{"formula": "ScGaN2", "sg": "R-3m", "case": "(11-20) surface, 9.3 Å film", "xc": "PBEsol", "IP [eV]": 4.06}
{"formula": "wurtzite GaP", "sg": "P63mc", "case": "(11-20) surface, 7.7 Å film", "xc": "rSCAN", "IP [eV]": 5.88, "experiment": "GaP (F-43m): ionisation energy 6.01 eV"}
{"formula": "ZrNBr", "sg": "Pmmn", "case": "sheet, 1 layer", "xc": "PBE+D2", "IP [eV]": 6.41}
{"formula": "monoclinic Ga2O3", "case": "(100) slab, 6.0 Å slab", "xc": "PBE+D3(BJ)", "IP [eV]": 7.17}
{"formula": "CdZnSeTe", "sg": "P3m1", "case": "(11-20) surface, 8.6 Å film", "xc": "PBE", "IP [eV]": 5.53}
{"formula": "Te2GeO6", "sg": "P21/c", "case": "(010) slab, 13.7 Å slab", "xc": "PBEsol+D3(BJ)", "IP [eV]": 6.54}
{"formula": "rutile-type SiO2", "case": "(100) slab, 12.7 Å slab", "xc": "HSE06@PBE", "IP [eV]": 9.95, "experiment": "SiO2 (amorphous): ionisation energy 9.4 eV"}
{"formula": "tetragonal HfO2", "case": "(100) slab, 3.6 Å slab", "xc": "PBEsol", "IP [eV]": 6.10}
{"formula": "InGa2PSb2", "sg": "I-4m2", "case": "(100) slab, 8.5 Å slab", "xc": "PBEsol", "IP [eV]": 4.46}
{"formula": "CdCl2-type CoCl2", "sg": "R-3m", "case": "sheet, 2 layers", "xc": "HSE06", "IP [eV]": 8.25}
{"formula": "theta-Al2O3", "sg": "C2/m", "case": "(100) slab, 5.8 Å slab", "xc": "r2SCAN", "IP [eV]": 7.31}
{"formula": "Bi2Te3", "sg": "R-3m", "case": "2D slab, 2L", "xc": "HSEsol", "IP [eV]": 5.33, "experiment": "Bi2Te3 (R-3m): ionisation energy 5.3 eV (photoemission threshold)"}